Calculated properties

We ran HSE06 on r2SCAN geometries on a Ga atom (bonded to 4 O at 1.79 to 1.88 Å) (the lower in coupling of 2 such) in amorphous ternary oxide containing gallium and zinc in a mole ratio of 1 to 5 (defect-free, melt-quenched sample 5) (remark: such values missed their lab check; a learned potential made the glass) and found that its ⁷¹Ga quadrupole coupling C_Q (eQV_zz/h) is -14.0 MHz. We ran HSE06+D3(BJ) on the H interstitial near the amorphous HfO2/monolayer MoS2 interface (on the a-HfO2 side, 0.5 Å from interface 2, bonds: 1 O at charge +1, 1 S at charge -1) (remark: one site in one model; one charge is only metastable; this method missed its lab check) and found that its ε(+1/-1) − E_VBM (monolayer MoS2) is 2.99 eV, its (+1/-1) transition level below the conduction band minimum of monolayer MoS2 is -0.87 eV, its E(+1/-1) − E_V, with E_V of amorphous HfO2 is 3.90 eV and its E_C − E_t (+1/-1, a-HfO2) is 1.65 eV. When a C atom (in CO; bonded to O, and to 3 Ti of the surface) of reacted Mo(CO)6 (split into C4MoO4 (on Ti), C (on Ti), O (on Ti) and CO (on Ti)) on adsorbate-free Ti(0001) (adsorbate coverage of 0.84 per nm²) is calculated with r2SCAN ΔSCF on r2SCAN+rVV10 geometries (remark: its lab check passed, but had no case like this; other products may be lower), the C 1s binding energy (referenced to the Fermi level, calibrated to one measured line) is 283.62 eV. When AlSb (F-43m) with 6.25% of the Sb atoms replaced by Te (1.1×10²¹ cm⁻³) (regular array of uncharged dopant atoms, r2SCAN+rVV10-optimized cell of the undoped host, spin-orbit effects omitted) is calculated with HSE06 on r2SCAN geometries (remark: not checked against measurements), the folding-corrected band slope dE/dk at the Fermi surface relative to the undoped band's is 0.99, the spectral weight of the unfolded band at the Fermi surface is 95 %, the Te-derived fraction of the band at the Fermi level E_F is 5.6 % and the projection of the pristine host band onto the atom the dopant replaces, at the Fermi surface is 3.4 %. We ran r2SCAN meta-GGA on vacancy-compensated In-doped Pca2₁ HfO2, In on 6.25% of cation sites and vacancies on 1.56% of O sites (film constrained in plane to the (001) net of the polar phase, biaxially strained by +2%, own lowest-energy orientation, alloy modeled by one Hf30In2O63 SQS) (remark: not checked against measurements) and found that its total energy difference with respect to the Pca2_1 ferroelectric film is -14.8 meV per formula unit. When gaseous ZrCl4(CO) (name: carbonyltetrachlorozirconium) is calculated with G0W0@ωB97X-D3(BJ)//ωB97X-D3(BJ) (remark: not checked against measurements), the binding energy of occupied level 1 counted down from the HOMO, degenerate levels counted once is 11.8 eV, the binding energy of occupied level 2 counted down from the HOMO, degenerate levels counted once is 11.9 eV, the binding energy of occupied level 3 counted down from the HOMO, degenerate levels counted once is 12.0 eV, the binding energy of occupied level 4 counted down from the HOMO, degenerate levels counted once is 12.5 eV, the binding energy of occupied level 5 counted down from the HOMO, degenerate levels counted once is 13.0 eV and the binding energy of occupied level 6 counted down from the HOMO, degenerate levels counted once is 13.1 eV. We ran optB86b-vdW on r2SCAN geometries on Cd migration by the vacancy mechanism in Ni2Si (Pnma) (on Ni's site, paired with a vacancy of Ni, axes b < a < c, rich limits set by the pure elements or spontaneous vacancies, ignoring other compounds) (remark: the same calculation in r2SCAN missed its lab check; diffusion in real samples may be far faster) and found that its activation energy of diffusion with equilibrium vacancies, Ni-rich is 2.16 eV and its activation energy of diffusion with equilibrium vacancies, Si-rich is 1.36 eV. When the reaction Ni(tmeda)Cl2* → NiCl2* + tmeda* on Ni(111) (tmeda: tetramethylethylenediamine) is calculated with harmonic transition-state theory on r2SCAN+rVV10//rev-vdW-DF2 (remark: the same calculation in rev-vdW-DF2 missed its lab check on barriers; may be bound too weakly, as this method favours another spin; the barrier may be far too high, as the path may not begin at the reactant's lowest pose; it probably has a faster way to split; only an estimate, as no saddle converged), the log10 k_f(200 °C) in s⁻¹ is 10.2, the log10 k_f(300 °C) in s⁻¹ is 10.7, the log10 k_f(400 °C) in s⁻¹ is 11.1, the log10 of the reverse reaction rate per site in s⁻¹ at unit coverages and 300 °C is 8.4 and the base-10 logarithm of the reactive sticking coefficient at 300 °C is 0.0. When the near-interfacial P_Si defect with H incorporated in HfO2-on-Si(001) (8.5 Å deep in Si, interface 1, top HfO2/Si(001) interface) is calculated with HSE06 hybrid DFT (remark: one site in one model; the passivant doesn't stay bonded at the defect; this method missed its lab check), the (+2/0) charge transition level above the Si VBM is 0.26 eV. We ran r2SCAN meta-GGA on Ga_Si near the a-SiO2/a-InGaZnO4 interface (model 2) (2.8 Å into the amorphous SiO2 from interface 1, at a site bonded to 4 O, Fermi level at the VBM of amorphous InGaZnO4, against α-Ga and Si) (remark: one site in one model; not checked against measurements) and found that its formation energy (q = -1) is 5.77 eV. When an In atom (neighbours O at 2.09, 2.09, 2.28, 2.31 and 2.40 Å; H at 1.89 Å; nearest metal Ga at 2.99 Å; 1.89 Å from the defect) at interstitial H (charge -1; as H on metal; nearest metals In at 1.9 Å, In at 2.0 Å, In at 2.3 Å, Ga at 3.2 Å and In at 3.3 Å) in amorphous In-Ga oxide (In:Ga = 2:1) is calculated with r2SCAN ΔSCF (remark: not checked against measurements; a learned potential made the glass; usually not the lowest form at this charge; without the cell's charged background, about 0.2 eV higher per unit of positive charge), the In 3d core-level shift (CLS) from the mean In binding energy in the pristine film is 0.02 eV. When a Ga vacancy near the interface of Si3N4 on the polar faces of Al0.25Ga0.75N (site 5.8 Å inside Al0.25Ga0.75N from interface 1, where the metal face (0001) of Al0.25Ga0.75N meets Si3N4, with 4 N nearest neighbours) is calculated with HSE06 hybrid DFT (remark: one site in one model), the net spin moment, q = -3 is 0.00 Bohr magnetons and the shortest N–N internuclear distance across the vacancy with defect charge q = -3 is 3.47 angstrom. We ran rev-vdW-DF2 on the elementary step (CH3)2NNH2(ads) → CH3N(CH2)NH2(ads) + H(ads) on Mo(110) at a toluene precoverage of 1.1 nm⁻² (periodic surface cell of 1.75 square nanometres) (remark: this method missed its lab check on clean surfaces' barriers) and found that its activation barrier relative to the adsorbed reactant is 0.44 eV. We ran r2SCAN on HSE06 geometries on S_O–N_O in ZnO (charge +2, spin 1/2, about C1 symmetry, nucleus: Zn with 3 O at 1.95 to 1.97 Å and 1 N at 2.05 Å, 2.05 Å from the atom with the most spin) (remark: the isotropic part lacks core polarization) and found that its ⁶⁷Zn Fermi contact parameter a is -11.7 MHz and its axial hyperfine parameter b(⁶⁷Zn) (where A∥ = a + 2b) is 1.33 MHz. We ran HSE06 ΔSCF on r2SCAN geometries on a Be_Ga center in CuAu-type GaInAs2 (In and Ga in alternate (001) planes (the real alloy is mostly random), charge -1, atom: As with 1 Be at 2.32 Å, 1 Ga at 2.47 Å and 2 In at 2.61 Å, 2.3 Å from the defect) (remark: such values missed their lab check; one k-point can split like atoms by about 0.3 eV) and found that its As 3d core-level shift relative to the perfect crystal is -0.42 eV. We ran ωB97M-V/C-PCM//B3LYP-D4 on Si–Si bond scission in Si(SiH3)2F-SiH3 (Si cluster model) by aqueous F⁻ in the presence of NH4⁺ (with 3 extra water molecules treated explicitly, 1 mol L⁻¹ preassembled etchant, via an associative pathway) (remark: this method missed its lab check; no saddle was found, so a constrained structure stands in for it) and found that its G(TS2) − G(separated reactants) for the Si–Si bond-breaking step at 25 °C is 71.6 kJ/mol.